Formula & Space group & Method & Remark & Result \\
\hline
TlSmSe$_2$ (thallium samarium selenide) & #166 & HSE06 & - & S$_{undoped}$(900 K) 359 uV/K \\
ZnHfN$_2$ (zinc hafnium nitride) & #141 & r2SCAN+SOC & - & S$_{undoped}$(900 K) -177 uV/K \\
Ba2SnSbP & P21/m & HSE06+SOC & - & undoped Seebeck coefficient along the third-best conducting direction at room temperature -155 uV/K; undoped Seebeck coefficient along the third-best conducting direction at 600 K -132 uV/K; undoped Seebeck coefficient along the third-best conducting direction at 900 K -127 uV/K \\
AuGeAs & #5 & r2SCAN+SOC & The undoped crystal's own electrons and holes change the coefficient by 10 μV/K or more up to 10¹⁹ per cm³ at 600 K and up to 10²⁰ at 900 K, and the second set's often at heavier doping and lower temperature too. Those values hang on the gap, and on giving electrons and holes the same relaxation time. r2SCAN usually makes a gap too narrow. HSE06 gives these bands a gap of 0.46 eV & undoped Seebeck coefficient along the third-best conducting direction at room temperature -417 uV/K; undoped Seebeck coefficient along the third-best conducting direction at 600 K -236 uV/K; undoped Seebeck coefficient along the third-best conducting direction at 900 K -140 uV/K \\
CaZnSn intermetallic & #186 & r2SCAN+SOC & The undoped crystal's own electrons and holes change the coefficient by 10 μV/K or more up to 10²⁰ per cm³ at 300 K, up to 10²⁰ at 600 K and up to 10²⁰ at 900 K, and the second set's often at heavier doping and lower temperature too. Those values, of which some even have their sign reversed, hang on the overlap, and on giving electrons and holes the same relaxation time. r2SCAN can close a real gap & intrinsic S$_{aa}$(300 K) -23 uV/K; intrinsic S$_{aa}$(600 K) -42 uV/K; intrinsic S$_{aa}$(900 K) -53 uV/K; undoped c-axis Seebeck coefficient at room temperature 8 uV/K; undoped c-axis Seebeck coefficient at 600 K 17 uV/K; undoped c-axis Seebeck coefficient at 900 K 26 uV/K \\
AgCuHgGeSe$_4$ & #82 & r2SCAN+SOC & The undoped crystal's own electrons and holes change the coefficient by 10 μV/K or more up to 10¹⁹ per cm³ at 300 K, up to 10²⁰ at 600 K and up to 10²⁰ at 900 K, and the second set's often at heavier doping and lower temperature too. Those values, of which some even have their sign reversed, hang on the gap, and on giving electrons and holes the same relaxation time. r2SCAN can close a real gap & intrinsic S$_{aa}$(300 K) -65 uV/K; intrinsic S$_{aa}$(600 K) -60 uV/K; intrinsic S$_{aa}$(900 K) -79 uV/K; undoped c-axis Seebeck coefficient at room temperature -63 uV/K; undoped c-axis Seebeck coefficient at 600 K -51 uV/K; undoped c-axis Seebeck coefficient at 900 K -55 uV/K \\
CaIr$_2$B$_2$ (calcium iridium boride) & #70 & HSE06+SOC & - & S$_{undoped}$(300 K) 6 uV/K; S$_{undoped}$(600 K) 13 uV/K; S$_{undoped}$(900 K) 21 uV/K \\
TiRuSi (titanium ruthenium silicide) & #62 & r2SCAN+SOC & The undoped crystal's own electrons and holes change the coefficient by 10 μV/K or more up to 10²¹ per cm³ at 300 K, up to 10²¹ at 600 K and up to 10²¹ at 900 K, and the second set's often at heavier doping and lower temperature too. Those values, of which some even have their sign reversed, hang on the overlap, and on giving electrons and holes the same relaxation time. HSE06 gives these bands no gap & S$_{undoped}$(300 K) -24 uV/K; S$_{undoped}$(600 K) -30 uV/K; S$_{undoped}$(900 K) -22 uV/K \\